Calculated properties

Formula & Symmetry & System & Functional & Remark & Result \\
\hline
AlCl3* + CuI* → AlCl3I* + Cu* on θ-CuAl2(001) (Al termination) & - & - & harmonic transition-state theory on rev-vdW-DF2 & this method missed its lab check on barriers & log10 of the forward rate constant in s⁻¹ at 200 °C, per site at unit coverages 3.8; log10 of the forward rate constant in s⁻¹ at 300 °C, per site at unit coverages 5.3; log10 of the forward rate constant in s⁻¹ at 400 °C, per site at unit coverages 6.3 \\
(-201)-oriented freestanding β-Ga2O3 (C2/m) film 6 cation layers thick & - & indices based on a 12.2 × 3.0 × 5.8 Å unit cell, 2×1 supercell, coverage of 4 HF per 45 Å² on each side & r2SCAN+rVV10 & not checked against measurements & mean cation Bader charge Q_B in cation layer 1 from the surface, averaged over the upper and lower faces 2.04 e; mean cation Bader charge Q_B in cation layer 2 from the surface, averaged over the upper and lower faces 1.96 e; mean cation Bader charge Q_B in cation layer 3 from the surface, averaged over the upper and lower faces 1.95 e \\
C & Fd-3m & B on C's site next to a vacancy of C, charge 0, spin 1/2, about Cs symmetry, nucleus: C with 4 C at 1.54 to 1.56 Å, 2.44 Å from the atom with the most spin, mean of 2 alike, the higher in isotropic coupling's size of 2 such & r2SCAN on HSE06 geometries & may be spin-contaminated & net spin within the atom's Voronoi cell 0.030 electrons \\
stepped (000-1) surface of 4H-SiC (bilayer step height), all other surface sites capped by H & - & reaction H2O(g) → OH* + H* (dissociative adsorption; OH goes to the Si atom and H to the C atom) at an atom of a step's edge and the lower terrace's nearest (bare Si and bare C), surface cell area 2.62 nm² & rev-vdW-DF2//r2SCAN+rVV10 & not checked against measurements & overall reaction energy, from the separated reactants to the product -4.34 eV \\